monoclinic NiP₂ was studied in DFT (r2SCAN), where its electronic contribution to the dielectric constant equals 21.81, its lowest optical phonon frequency ω_opt(Γ) equals 120 cm⁻¹ and its max. Gamma-point phonon frequency (incl. LO/TO splitting) equals 470 cm⁻¹.
GaSb was studied in DFT (r2SCAN), where its electronic contribution to the dielectric constant equals 15.63, its lowest optical phonon frequency ω_opt(Γ) equals 223 cm⁻¹, its max. Gamma-point phonon frequency (incl. LO/TO splitting) equals 232 cm⁻¹ and its 1/ε∞ − 1/ε_0 equals 0.0044. Experiment gives GaSb (F-43m) an electronic permittivity of 14 (300 K).
Within DFT (r2SCAN), CaI₃(SCN) in P2₁, #4 is found to have an electronic contribution to the dielectric constant of 6.08.
Ba2SmTaO6 in I4/m was studied in DFT (r2SCAN), where its electronic contribution to the dielectric constant equals 4.31, its lowest optical phonon frequency ω_opt(Γ) equals -16 cm⁻¹ and its max. Gamma-point phonon frequency (incl. LO/TO splitting) equals 808 cm⁻¹.
half-Heusler ScPdSb in F-43m was studied in DFT (r2SCAN), where its electronic contribution to the dielectric constant equals 16.19, its lowest optical phonon frequency ω_opt(Γ) equals 168 cm⁻¹, its max. Gamma-point phonon frequency (incl. LO/TO splitting) equals 230 cm⁻¹ and its 1/ε∞ − 1/ε_0 equals 0.0101.
Li₂Pb₂Te₃ in R-3m, #166 was studied in DFT (r2SCAN), where its electronic contribution to the dielectric constant equals 12.53, its lowest optical phonon frequency ω_opt(Γ) equals 23 cm⁻¹, its max. Gamma-point phonon frequency (incl. LO/TO splitting) equals 340 cm⁻¹ and its mean polar phonon frequency equals 29 cm⁻¹.
Within DFT (r2SCAN), CsSnBr₃ in P4/mbm, #127 is found to have an electronic contribution to the dielectric constant of 5.93.
WOBr₄ in I4, #79 was studied in DFT (r2SCAN), where its electronic contribution to the dielectric constant equals 6.09.
Within DFT (r2SCAN), BaZnO₂ in P3₁21, #152 is found to have an electronic contribution to the dielectric constant of 3.88, a lowest optical phonon frequency ω_opt(Γ) of 76 cm⁻¹, a max. Gamma-point phonon frequency (incl. LO/TO splitting) of 629 cm⁻¹ and a mean polar phonon frequency of 179 cm⁻¹.
Within DFT (r2SCAN), natisite-type Li₂TiSiO₅ is found to have an electronic contribution to the dielectric constant of 3.34, a lowest optical phonon frequency of -28 cm⁻¹ and a max. Gamma-point phonon frequency (incl. LO/TO splitting) of 1054 cm⁻¹.
Within DFT (r2SCAN), BeCN2 in Cmc21 is found to have an electronic contribution to the dielectric constant of 5.06, a lowest optical phonon frequency ω_opt(Γ) of 273 cm⁻¹, a max. Gamma-point phonon frequency (incl. LO/TO splitting) of 1620 cm⁻¹ and a mean polar phonon frequency of 691 cm⁻¹.
Within DFT (r2SCAN), LiBeP in P4/nmm, #129 is found to have an electronic contribution to the dielectric constant of 7.49, a lowest optical phonon frequency ω_opt(Γ) of 206 cm⁻¹ and a max. Gamma-point phonon frequency (incl. LO/TO splitting) of 638 cm⁻¹.
Li₂CuSb in F-43m, #216 was studied in DFT (r2SCAN), where its electronic contribution to the dielectric constant equals 14.65, its lowest optical phonon frequency ω_opt(Γ) equals 126 cm⁻¹, its max. Gamma-point phonon frequency (incl. LO/TO splitting) equals 362 cm⁻¹ and its mean polar phonon frequency equals 188 cm⁻¹.
Within DFT (r2SCAN), CaMg₂N₂ in P-3m1, #164 is found to have an electronic contribution to the dielectric constant of 5.18, a lowest optical phonon frequency of 187 cm⁻¹ and a max. Gamma-point phonon frequency (incl. LO/TO splitting) of 651 cm⁻¹.
Within DFT (r2SCAN), V₄MoO₁₃ in P1, #1 is found to have an electronic contribution to the dielectric constant of 5.16, a lowest optical phonon frequency of 56 cm⁻¹, a max. Gamma-point phonon frequency (incl. LO/TO splitting) of 1090 cm⁻¹, a highest principal index of refraction of 2.43 and a maximum principal value of the vanadium Born effective charge tensor of 8.70 e.
Within DFT (r2SCAN), Cs₆CdTe₄ in P6₃mc, #186 is found to have an electronic contribution to the dielectric constant of 4.05.
Within DFT (r2SCAN), NbVS₄Br₄ in C2, #5 is found to have an electronic contribution to the dielectric constant of 5.97.
RbTlSb2Te4 in R-3m was studied in DFT (r2SCAN), where its electronic contribution to the dielectric constant equals 17.32.
Y₂Zr₃O₉ in P1, #1 was studied in DFT (r2SCAN), where its electronic contribution to the dielectric constant equals 4.48, its lowest optical phonon frequency ω_opt(Γ) equals 78 cm⁻¹, its max. Gamma-point phonon frequency (incl. LO/TO splitting) equals 801 cm⁻¹ and its mean polar phonon frequency equals 133 cm⁻¹.
Within hybrid DFT (HSE06), RbIn(SeO₃)₂ in P-3m1, #164 is found to have an electronic contribution to the dielectric constant of 2.64, a lowest optical phonon frequency ω_opt(Γ) of -83 cm⁻¹ and a max. Gamma-point phonon frequency (incl. LO/TO splitting) of 951 cm⁻¹.
Within DFT (r2SCAN), Sr2TiGeO6 in P4/mmm is found to have an electronic contribution to the dielectric constant of 4.86, a lowest optical phonon frequency ω_opt(Γ) of 98 cm⁻¹, a max. Gamma-point phonon frequency (incl. LO/TO splitting) of 784 cm⁻¹, a lowest IR-active phonon frequency of 98 cm⁻¹ and a Δn(0) of 7.03.
Within DFT (r2SCAN), KGe₃TaO₉ in P-6c2, #188 is found to have an electronic contribution to the dielectric constant of 3.01, a lowest optical phonon frequency ω_opt(Γ) of 62 cm⁻¹, a max. Gamma-point phonon frequency (incl. LO/TO splitting) of 987 cm⁻¹ and a mean polar phonon frequency of 146 cm⁻¹.
Sr₂WO₅ in Pna2₁, #33 was studied in DFT (r2SCAN), where its electronic contribution to the dielectric constant equals 4.05, its lowest optical phonon frequency ω_opt(Γ) equals 30 cm⁻¹, its max. Gamma-point phonon frequency (incl. LO/TO splitting) equals 874 cm⁻¹ and its mean polar phonon frequency equals 95 cm⁻¹.
Ba2HfTe2Se2 in Pbam was studied in DFT (r2SCAN), where its electronic contribution to the dielectric constant equals 7.09.
Within DFT-PBEsol, PbBeGeO₄ in I-4, #82 is found to have an electronic contribution to the dielectric constant of 4.30, a lowest optical phonon frequency ω_opt(Γ) of 76 cm⁻¹, a max. Gamma-point phonon frequency (incl. LO/TO splitting) of 871 cm⁻¹ and a mean polar phonon frequency of 85 cm⁻¹.
Within DFT (r2SCAN), Pb3TiO6 in Pm is found to have an electronic contribution to the dielectric constant of 5.78, a lowest optical phonon frequency ω_opt(Γ) of -22 cm⁻¹ and a max. Gamma-point phonon frequency (incl. LO/TO splitting) of 867 cm⁻¹.
Within DFT (r2SCAN), YOBr in P4/nmm, #129 is found to have an electronic contribution to the dielectric constant of 3.89.
Within DFT (r2SCAN), KZnScTe₃ in Cmcm, #63 is found to have an electronic contribution to the dielectric constant of 7.15, a lowest optical phonon frequency of 37 cm⁻¹, a max. Gamma-point phonon frequency (incl. LO/TO splitting) of 244 cm⁻¹, a highest principal index of refraction of 2.88 and a maximum principal value of the scandium Born effective charge tensor of 4.96 e.
Within DFT (r2SCAN), TaO(AsO₄) in Cc, #9 is found to have an electronic contribution to the dielectric constant of 3.85, a lowest optical phonon frequency ω_opt(Γ) of 62 cm⁻¹, a max. Gamma-point phonon frequency (incl. LO/TO splitting) of 1023 cm⁻¹ and a mean polar phonon frequency of 90 cm⁻¹.
Ba₂TiSi₂O₈ in P4bm, #100 was studied in DFT (r2SCAN), where its electronic contribution to the dielectric constant equals 3.16, its lowest optical phonon frequency ω_opt(Γ) equals 45 cm⁻¹, its max. Gamma-point phonon frequency (incl. LO/TO splitting) equals 1093 cm⁻¹ and its mean polar phonon frequency equals 78 cm⁻¹.
Within DFT (r2SCAN), CsRb₂LuF₆ in Pc, #7 is found to have an electronic contribution to the dielectric constant of 2.08, a lowest optical phonon frequency ω_opt(Γ) of 30 cm⁻¹ and a max. Gamma-point phonon frequency (incl. LO/TO splitting) of 477 cm⁻¹.
Tl3SbS4 in I-43m was studied in DFT (r2SCAN), where its electronic contribution to the dielectric constant equals 6.83.